bare TiSi2 (C54) (001), reaction hexyne → C6H9* + H* (by C-H scission; hexyne = 3-hexyne), 1.57 nm² surface unit cell by rev-vdW-DF2//r2SCAN+rVV10 (remark: r2SCAN+rVV10 missed its lab check on barriers; the slab has a lower form) → transition-state level, with the zero of energy at the separated reactants -2.19 eV
clean (110) surface of tungsten, reaction [C8H19O3P]* + Mo(CO)6 → [C8H19O3P]Mo(CO)5* + CO at a full inhibitor layer of octylphosphonic acid (bound by OctPO3H2 → PC8H18O3* + ½ H2; 5.4 per nm²), 1.48 nm² surface unit cell by rev-vdW-DF2//r2SCAN+rVV10 (remark: not checked against measurements; from a constrained structure, not a true saddle) → transition-state level, with the zero of energy at the separated reactants 6.84 eV, activation barrier from the adsorbed state 7.31 eV
amorphous Si3N4 with 4.3 NH2 and 4.3 NH per 100 Å² of surface, reaction [CH3O3S]* + Ru(EtCp)2 → EtCp* + [CH3O3S]Ru(EtCp) (Ru(EtCp)2 = bis(ethylcyclopentadienyl)ruthenium) at a full inhibitor layer of methanesulfonic acid (bound by MeSO3H + NH2* → CH3SO3* + NH3; 3.4 per nm²), 1.16 nm² surface unit cell by r2SCAN+rVV10 (remark: not checked against measurements; from a constrained structure, not a true saddle; its edge-sharing tetrahedra may be unusually reactive; one patch of a glass that a learned potential made; the slab has a lower form) → transition-state level, with the zero of energy at the separated reactants 5.14 eV, activation barrier from the adsorbed state 5.92 eV
amorphous SiO2 with 4.1 OH per nm², reaction O-[C3H9Si]* + Ir(acac)3 → O-Ir(acac)2* + [C3H9Si]acac (Ir(acac)3 = tris(acetylacetonato)iridium) at a full inhibitor layer of (dimethylamino)trimethylsilane (bound by SiMe3(NMe2) + H* → SiC3H9* + C2H7N; 2.8 per nm²), 1.45 nm² cell by ωB97M-V//r2SCAN+rVV10 (remark: not checked against measurements; from a constrained structure, not a true saddle; one patch of a glass that a learned potential made; the slab has a lower form) → transition-state level, with the zero of energy at the separated reactants 3.64 eV
amorphous HfO2 with 6.7 OH per nm², reaction [C2H5O]* + Hf(NMe2)4 → NMe2* + [C2H5O]Hf(NMe2)3 (Hf(NMe2)4 = tetrakis(dimethylamido)hafnium) at a full inhibitor layer of ethanol (bound by EtOH + OH* → C2H5O* + H2O; 5.9 per nm²), less one molecule per cell,, 1.19 nm² cell by optB88-vdW//r2SCAN+rVV10 (remark: not checked against measurements; a higher saddle may lie on the way; an unconfirmed saddle; one patch of a glass that a learned potential made) → transition-state level, with the zero of energy at the separated reactants 1.15 eV, activation barrier from the adsorbed state 2.25 eV
amorphous SiOCN containing 11 atomic percent hydrogen (modeled as Si40O40N18C10H14), reaction Si-C + H2O → Si-OH + H-C of one molecule with one Si-C bond, mean value for 3 representative bonds by r2SCAN on r2SCAN+rVV10 geometries (remark: barely checked against measurements; the glass is a bond-switching model; probably about 0.2 eV too low, to judge by coupled cluster on molecules) → barrier height ΔE‡ relative to the infinitely separated molecule and glass 1.81 eV, barrier height from the molecule's lowest-energy configuration adjacent to the bond 2.16 eV
amorphous Al2O3 with 7.2 OH/nm², reaction Mo(cht)(CO)3 → Mo(cht)(CO)2* + CO (Mo(cht)(CO)3 = tricarbonyl(cycloheptatriene)molybdenum) at a full inhibitor layer of aniline (bound by aniline + OH* → C6H6N* + H2O; 4.5 per nm²), less one molecule per cell,, 1.11 nm² surface unit cell by optB88-vdW//r2SCAN+rVV10 (remark: not checked against measurements; from a constrained structure, not a true saddle; one patch of a glass that a learned potential made; the slab has a lower form) → transition-state level, with the zero of energy at the separated reactants 3.93 eV, activation barrier from the adsorbed state 4.78 eV, inhibitor-induced shift in transition-state energy (inhibited minus uninhibited surface, each at its best site) 3.78 eV
clean (111) surface of copper, reaction [C6H13S]* + Ru(EtCp)2 → EtCp* + [C6H13S]Ru(EtCp) (Ru(EtCp)2 = bis(ethylcyclopentadienyl)ruthenium) at a full inhibitor layer of hexanethiol (bound by HexSH → C6H13S* + ½ H2; 6.1 per nm²), less one molecule per cell,, 1.48 nm² surface unit cell by optB88-vdW//r2SCAN+rVV10 (remark: not checked against measurements; a lower path may exist; an inhibitor lifts off the surface, over an unknown barrier; from a constrained structure, not a true saddle) → transition-state level, with the zero of energy at the separated reactants 5.54 eV, activation barrier from the adsorbed state 6.40 eV
clean (110) surface of molybdenum, reaction TiCl4 → TiCl2* + Cl* + Cl* (in which further bonds part too), 1.12 nm² surface unit cell by RPBE//r2SCAN+rVV10 (remark: r2SCAN+rVV10 missed its lab check on barriers; a higher saddle may lie on the way; an unconfirmed saddle; the saddle may be that of another motion) → transition-state level, with the zero of energy at the separated reactants -1.88 eV, greatest barrier out of a local minimum on the reaction path 0.01 eV
Si27C18O45H54 model of porous organosilicate glass (SiCOH) with two methyls for every three silicon atoms, reaction Si-O + H2O → Si-OH + H-O of one molecule with one Si-O bond, for one 1.61 Å Si–O bond chosen for its low-energy transition state, attacked Si coordinated by 4 O, leaving O by 2 Si, Si–O–Si angle 133° by PBE0-D3(BJ) on r2SCAN+rVV10 geometries (remark: barely checked against measurements; the glass is a bond-switching model; probably about 0.2 eV too low, to judge by coupled cluster on molecules) → barrier height ΔE‡ relative to the infinitely separated molecule and glass 1.05 eV, barrier height from the molecule's lowest-energy configuration adjacent to the bond 1.43 eV
bare Ru(0001), reaction HfCp(NMe2)3 → Hf(C5H5)(NMe2)2* + NMe2* (HfCp(NMe2)3 = (cyclopentadienyl)tris(dimethylamido)hafnium) at a full inhibitor layer of butylamine (bound by BuNH2 → C4H10N* + ½ H2; 2.5 per nm²), 1.57 nm² cell by r2SCAN+rVV10 (remark: not checked against measurements; an unconfirmed saddle; the inhibitors move aside, over an unknown barrier) → transition-state level, with the zero of energy at the separated reactants 1.39 eV, activation barrier from the adsorbed state 2.27 eV, inhibitor-induced shift in transition-state energy (inhibited minus uninhibited surface, each at its best site) 3.87 eV
a-SiCN:H (39 at.% H, Si36N22C28H54), reaction Si-CH3 + H2 → Si-H + CH4 of one molecule with one Si-CH3 bond, single representative site, Si-C length 1.87 Å, attacked Si coordination 1 H + 3 C, leaving C coordination 3 H + 1 Si, angles at C of 105, 113 and 114 deg to the bond by PBE0-D3(BJ) on r2SCAN+rVV10 geometries (remark: barely checked against measurements; the glass is a bond-switching model; other bonds change too; probably about 0.2 eV too low, to judge by coupled cluster on molecules) → barrier height ΔE‡ relative to the infinitely separated molecule and glass 2.66 eV, barrier height from the molecule's lowest-energy configuration adjacent to the bond 2.82 eV
clean (100)-oriented TiN surface, reaction Ru(PhEt)(Et-chd) → Ru(PhEt)* + Et-chd* (Ru(PhEt)(Et-chd) = (1-ethyl-1,4-cyclohexadiene)(ethylbenzene)ruthenium) at a full inhibitor layer of butylphosphonic acid (bound by BuPO3H2 → PC4H10O3* + ½ H2; 5.6 per nm²), less one molecule per cell,, 1.78 nm² surface unit cell by r2SCAN+rVV10 (remark: not checked against measurements; a surface atom is drawn up, over an unknown barrier; from a constrained structure, not a true saddle; its electronic state is in doubt) → transition-state level, with the zero of energy at the separated reactants 7.91 eV, activation barrier from the adsorbed state 8.52 eV, inhibitor-induced shift in transition-state energy (inhibited minus uninhibited surface, each at its best site) 7.80 eV
amorphous Ta2O5 with 4.7 OH/nm², reaction O-H* + Hf(NMe2)4 → O-Hf(NMe2)3* + HNMe2 (Hf(NMe2)4 = tetrakis(dimethylamido)hafnium) at a full inhibitor layer of butanethiol (bound by BuSH + OH* → C4H9S* + H2O; 3.1 per nm²), 1.27 nm² surface unit cell by optB88-vdW//r2SCAN+rVV10 (remark: not checked against measurements; from a constrained structure, not a true saddle; one patch of a glass that a learned potential made; the slab has a lower form) → transition-state level, with the zero of energy at the separated reactants -0.86 eV, activation barrier from the adsorbed state 0.81 eV
hydroxylated monoclinic ZrO2(-111), with 4.5 bridging OH per nm², reaction [C6H6N]* + Ru(tmm)(CO)3 → [C6H6N]Ru(tmm)(CO)2* + CO (Ru(tmm)(CO)3 = tricarbonyl(trimethylenemethane)ruthenium) at a full inhibitor layer of aniline (bound by aniline + OH* → C6H6N* + H2O; 2.3 per nm²), less one molecule per cell,, 1.33 nm² cell by HSE06-D3(BJ)//r2SCAN+rVV10 (remark: not checked against measurements; an unconfirmed saddle) → transition-state level, with the zero of energy at the separated reactants 0.97 eV, activation barrier from the adsorbed state 2.07 eV
amorphous InGaZnO4 with 6.9 OH/nm², reaction MoO2Cl2 → MoO2Cl* + Cl* at a full inhibitor layer of butanethiol (bound by BuSH + OH* → C4H9S* + H2O; 5.2 per nm²), 1.16 nm² surface unit cell by r2SCAN+rVV10 (remark: not checked against measurements; an unconfirmed saddle; one patch of a glass that a learned potential made; the slab has a lower form) → transition-state level, with the zero of energy at the separated reactants 0.09 eV, activation barrier from the adsorbed state 0.53 eV